Computed values

B2GP-PLYP-D3(BJ)//ωB97X-D3(BJ) predicts that the reaction TiF₂(NH₂)(g) + e⁻ → TiF₂(g) + NH₂⁻(g) (remark: not checked against measurements) has a thermochemical threshold energy at 0 K of 3.43 eV. ωB97M-V//ωB97X-D3(BJ) gives the gas-phase dissociative electron attachment e⁻ + GeH3(NHMe) → GeH3⁻ + NHMe (remark: not checked against measurements) a thermochemical threshold energy at 0 K of 1.60 eV. B2GP-PLYP-D3(BJ)//ωB97X-D3(BJ) predicts that the gas-phase ion-pair formation e⁻ + PGMEA → CH3OCH2CH(O)CH3⁻ + CH3CO⁺ + e⁻ (parent molecule: 1-methoxy-2-propyl acetate) (remark: not checked against measurements) has a thermochemical threshold energy at 0 K of 9.18 eV. PBE0-D3(BJ)//ωB97X-D3(BJ) gives the gas-phase DEA reaction MoF₅Cl + e⁻ → MoF₅⁻ + Cl (remark: not checked against measurements) a thermochemical threshold energy at 0 K of -1.14 eV. ωB97M-V//ωB97X-D3(BJ) predicts that the electron-attachment-induced cleavage of vapor-phase RuHF₂ into neutral RuHF and the atomic fluorine anion (remark: not checked against measurements; a ground state's spin is unsure) has a thermochemical threshold energy at 0 K of 1.46 eV. r2SCAN-D4//ωB97X-D3(BJ) gives the gas-phase dissociative electron attachment e⁻ + SiH3 → SiH2⁻ + H (remark: not checked against measurements) a thermochemical threshold energy at 0 K of 1.84 eV. ωB97M-V//ωB97X-D3(BJ) gives the gas-phase dissociative ionization e⁻ + GaH3(NHMe2) → GaH2(NHMe2) + H⁺ + 2 e⁻ (remark: not checked against measurements) a thermochemical threshold energy at 0 K of 17.01 eV. PBE0-D3(BJ)//ωB97X-D3(BJ) predicts that the gas-phase dissociative ionization e⁻ + Ti(OMe)2 → Ti(OMe) + OCH3⁺ (rearranged) + 2 e⁻ (remark: not checked against measurements; a ground state's spin is unsure) has a thermochemical threshold energy at 0 K of 12.13 eV. B2GP-PLYP-D3(BJ)//ωB97X-D3(BJ) gives the gas-phase dissociative electron attachment e⁻ + B(tBu)Cl2 → B(tBu)Cl⁻ + Cl (remark: not checked against measurements) a thermochemical threshold energy at 0 K of 4.56 eV. PBE0-D3(BJ)//ωB97X-D3(BJ) predicts that the electron-attachment-induced cleavage of vapor-phase TiCl₃Br into neutral TiCl₃ and the atomic bromine anion (remark: not checked against measurements) has a thermochemical threshold energy at 0 K of -0.12 eV. B2GP-PLYP-D3(BJ)//ωB97X-D3(BJ) predicts that the gas-phase DEA reaction MoO₂(NH₂) + e⁻ → MoO(NH₂)⁻ + O (remark: not checked against measurements; spin-contaminated) has a thermochemical threshold energy at 0 K of 5.98 eV. B2GP-PLYP-D3(BJ)//ωB97X-D3(BJ) predicts that the Li⁻ + Cl channel of DEA to gaseous LiCl (remark: not checked against measurements) has a thermochemical threshold energy at 0 K of 4.27 eV. PBE0-D3(BJ)//ωB97X-D3(BJ) predicts that the gas-phase dissociative electron attachment e⁻ + InH(OMe)2 → In(OMe)2 + H⁻ (remark: not checked against measurements) has a thermochemical threshold energy at 0 K of 2.12 eV. CCSD(T)//ωB97X-D3(BJ) predicts that the gas-phase dissociative ionization e⁻ + CrOCl2 → CrCl2⁺ + O + 2 e⁻ (remark: not checked against measurements; some of this molecule's thresholds have a large triples correction) has a thermochemical threshold energy at 0 K of 14.66 eV. PBE0-D3(BJ)//ωB97X-D3(BJ) gives the gas-phase dissociative ionization e⁻ + Si(CH2tBu)(OMe)3 → Si(CH2tBu)(OMe)2 + OCH3⁺ (rearranged) + 2 e⁻ (remark: not checked against measurements) a thermochemical threshold energy at 0 K of 12.30 eV. r2SCAN-D4//ωB97X-D3(BJ) predicts that the gas-phase dissociative ionization e⁻ + GaCl2(OSiMe3) → GaCl2 + OSiMe3⁺ (rearranged) + 2 e⁻ (remark: not checked against measurements) has a thermochemical threshold energy at 0 K of 10.35 eV. CCSD(T)//ωB97X-D3(BJ) predicts that the gas-phase DEA reaction WCl₂Br₂ + e⁻ → WClBr₂⁻ + Cl (remark: not checked against measurements) has a thermochemical threshold energy at 0 K of 1.75 eV. B2GP-PLYP-D3(BJ)//ωB97X-D3(BJ) predicts that the gas-phase dipolar dissociation e⁻ + Rh(SiH₃)(CO)₃ → Rh(SiH₃)(CO)₂⁻ + CO⁺ + e⁻ (remark: not checked against measurements) has a thermochemical threshold energy at 0 K of 13.80 eV. B2GP-PLYP-D3(BJ)//ωB97X-D3(BJ) gives the gas-phase dissociative electron attachment e⁻ + TaCl(NH2) → TaCl⁻ + NH2 (remark: not checked against measurements; a ground state's spin is unsure) a thermochemical threshold energy at 0 K of 3.51 eV. B2GP-PLYP-D3(BJ)//ωB97X-D3(BJ) gives the gas-phase dissociative ionization e⁻ + BF2(OH) → BF(OH) + F⁺ + 2 e⁻ (remark: not checked against measurements) a thermochemical threshold energy at 0 K of 24.56 eV. PBE0-D3(BJ)//ωB97X-D3(BJ) predicts that the gas-phase ion-pair formation e⁻ + InMe2(CH2tBu) → InMe(CH2tBu)⁺ + CH3⁻ + e⁻ (remark: not checked against measurements) has a thermochemical threshold energy at 0 K of 8.18 eV. PBE0-D3(BJ)//ωB97X-D3(BJ) gives electron-impact cracking of SiClBrI gas to SiBrI⁺ + Cl + 2e⁻ (remark: not checked against measurements) a thermochemical threshold energy at 0 K of 11.87 eV. CCSD(T)//ωB97X-D3(BJ) gives the gas-phase ion-pair formation e⁻ + AlH2(NMe2) → AlH(NMe2)⁺ + H⁻ + e⁻ (remark: not checked against measurements) a thermochemical threshold energy at 0 K of 9.59 eV. CCSD(T)//ωB97X-D3(BJ) gives the process SeHI(g) + e⁻ → SeH(g) + I⁺(g) + 2e⁻ (remark: not checked against measurements) a thermochemical threshold energy at 0 K of 11.91 eV. PBE0-D3(BJ)//ωB97X-D3(BJ) predicts that the gas-phase electron-impact dissociative ionization C₃F₃ + e⁻ → CF⁺ + CF₂C + 2e⁻ (parent molecule: trifluoropropargyl radical) (remark: not checked against measurements) has a thermochemical threshold energy at 0 K of 15.16 eV. B2GP-PLYP-D3(BJ)//ωB97X-D3(BJ) predicts that gas-phase SF₅⁺ production via e⁻ + CF₃SF₅ → SF₅⁺ + CF₃ + 2e⁻ (parent molecule: trifluoromethylsulfur pentafluoride) (remark: not checked against measurements) has a thermochemical threshold energy at 0 K of 12.32 eV. PBE0-D3(BJ)//ωB97X-D3(BJ) predicts that the gas-phase ion-pair formation e⁻ + CClI3 → CClI2⁺ + I⁻ + e⁻ (remark: not checked against measurements) has a thermochemical threshold energy at 0 K of 6.18 eV. r2SCAN-D4//ωB97X-D3(BJ) predicts that the gas-phase ion-pair formation e⁻ + Mg(iPr-amd)2 → Mg(iPr-amd)⁺ + iPr-amd⁻ + e⁻ (iPr-amd: N,N'-diisopropylacetamidinato) (remark: not checked against measurements) has a thermochemical threshold energy at 0 K of 8.31 eV. B2GP-PLYP-D3(BJ)//ωB97X-D3(BJ) predicts that the gas-phase ion-pair formation e⁻ + C4F10 → n-C3F7⁻ + CF3⁺ + e⁻ (parent molecule: decafluorobutane) (remark: not checked against measurements) has a thermochemical threshold energy at 0 K of 10.89 eV. PBE0-D3(BJ)//ωB97X-D3(BJ) predicts that the gas-phase dissociative ionization e⁻ + MgCp(SH) → Mg(SH)⁺ + Cp + 2 e⁻ (remark: not checked against measurements) has a thermochemical threshold energy at 0 K of 10.82 eV. CCSD(T)//ωB97X-D3(BJ) predicts that electron-impact cracking of TeCl(SH) gas to Te(SH)⁺ + Cl + 2e⁻ (remark: not checked against measurements; a ground state's spin is unsure) has a thermochemical threshold energy at 0 K of 11.07 eV. r2SCAN-D4//ωB97X-D3(BJ) predicts that the electron-attachment-induced cleavage of vapor-phase Ta(O)H₂ into neutral Ta(O)H and the atomic hydrogen anion (remark: not checked against measurements; a ground state's spin is unsure) has a thermochemical threshold energy at 0 K of 2.54 eV.